Computed values

formula; space group; system; experimental value; functional; remark; result
monoclinic ThRaBr₆; No. 15; gap: HSE06; -; the Bethe-Salpeter equation (on r²SCAN's bands); -; "lowest singlet exciton binding energy from the Bethe–Salpeter equation 1.660 eV; splitting between the lowest singlet and the first non-dark singlet 219 meV; energy of the lowest singlet exciton relative to the lowest triplet 27.8 meV"
Li2NiGe; I4/mmm; -; -; r²SCAN; -; formation enthalpy -0.21 eV per atom
PdSi2Se5; Cm; -; -; r²SCAN+rVV10; -; calculated E_g^dir 1.71 eV
half-Heusler NbRuSb; F-43m; -; -; r²SCAN; -; formation enthalpy -0.53 eV per atom
ThCr2Si2-type Co₂BaAs₂; -; -; -; r²SCAN; -; "mass density 6.81 g/cm3; decomposition energy ΔE_d (compound minus competing phases) -16 meV/atom; E_coh per atom 4.08 eV per atom; DOS at E_F 0.59 per eV per atom"
monoclinic TaHfY₂N₅; No. 8; -; -; PBEsol; -; formation enthalpy -1.61 eV per atom
monoclinic NbFeI₆; No. 5; -; -; r²SCAN+U; -; "mass density 4.82 g/cm3; decomposition energy ΔE_d (compound minus competing phases) 17 meV/atom"
orthorhombic FeNaCl₄; No. 19; -; -; r²SCAN+U+rVV10; -; net magnetic moment μ 0.00 μB per atom
α-GeSe; -; -; density = 5.6 g/cm³ (orthorhombic, 298 K), cohesive energy = 642 kJ/mol (heats of formation); r²SCAN+rVV10; -; "mass density 5.32 g/cm3; decomposition energy ΔE_d (compound minus competing phases) 31 meV/atom; E_coh per atom 3.58 eV per atom"
triclinic SiC₂F₅; No. 2; -; -; r²SCAN+rVV10; -; compression modulus 27 GPa
LiCa2Ag; Fm-3m; -; -; r²SCAN; -; "mass density 2.98 g/cm3; decomposition energy ΔE_d (compound minus competing phases) 47 meV/atom; E_coh per atom 2.29 eV per atom; DOS at E_F 0.97 per eV per atom"
monoclinic TiZrSe₄; No. 10; -; -; HSE06+D3; -; net magnetic moment μ 0.00 μB per atom
orthorhombic AgRb₂Cl₃; No. 62; -; -; HSEsol; -; net magnetic moment μ 0.00 μB per atom
monoclinic Nb₂Br₇F₃; No. 5; -; -; an optimally tuned hybrid with spin-orbit coupling; -; calculated energy gap 3.84 eV
rhombohedral Sc₂CS; No. 166; -; -; HSE06; -; calculated energy gap 0.19 eV
trigonal BiLiSe₂; No. 156; -; -; HSEsol; -; atomic volume 25.7 Å3/atom
rhombohedral Hf₂SiTe₂; No. 160; -; -; r²SCAN+rVV10; -; formation enthalpy -0.77 eV per atom
monoclinic Cr₃RbO₈; No. 12; -; -; r²SCAN+U; -; atomic volume 15.6 Å3/atom
trigonal Mo₃FeLiCl₁₂; No. 149; -; -; r²SCAN+U+rVV10; -; "maximum local moment m_max 3.59 Bohr magnetons; saturation magnetic polarisation J_s 0.03 T; energy of the lowest non-ferromagnetic order relative to the ferromagnetic state -76 meV per magnetic atom"
rhombohedral CuRb₃C₄; No. 166; start: r²SCAN; -; GW (G0W0@r²SCAN); -; calculated energy gap 4.70 eV
HgReCl6; P-31c; -; -; HSE06; -; calculated energy gap 2.52 eV
hexagonal Pt₃Ti; No. 194; -; -; PBE; -; formation enthalpy -0.85 eV per atom
triclinic As₅N₂S₈Cl₅; No. 1; -; -; r²SCAN+D4; -; formation enthalpy -0.17 eV per atom
monoclinic ZrMg₂Br₆; No. 11; -; -; HSE06; -; calculated E_g^dir 0.98 eV
cubic SnHfBa₂O₆; No. 225; -; -; r²SCANh; -; "calculated E_g^dir 5.85 eV; mass density 7.80 g/cm3; decomposition energy ΔE_d (compound minus competing phases) -8 meV/atom"
monoclinic BeCsSbF₆; No. 4; -; -; r²SCAN; -; net magnetic moment μ 0.00 μB per atom
hexagonal AlPt₄Y; No. 186; -; -; r²SCAN; -; "mass density 14.66 g/cm3; decomposition energy ΔE_d (compound minus competing phases) 79 meV/atom; E_coh per atom 6.11 eV per atom; DOS at E_F 0.23 per eV per atom"
monoclinic Ag₂K₂F₉; No. 12; -; -; r²SCAN; the magnetic order is undecided; net magnetic moment μ 0.00 μB per atom
monoclinic NbMgNaO₄; No. 5; -; -; r²SCAN; -; formation enthalpy -2.72 eV per atom
RbAu2Br7; C2; -; -; r²SCAN+rVV10; -; net magnetic moment μ 0.00 μB per atom
monoclinic CrMn₃S₃Cl₃; No. 12; -; -; PBE; -; "maximum local moment m_max 4.13 Bohr magnetons; saturation magnetic polarisation J_s 0.00 T; energy of the lowest non-ferromagnetic order relative to the ferromagnetic state -55 meV per magnetic atom"
hexagonal Fe₄NaKO₇; No. 186; -; -; r²SCAN; -; calculated E_g^dir 1.83 eV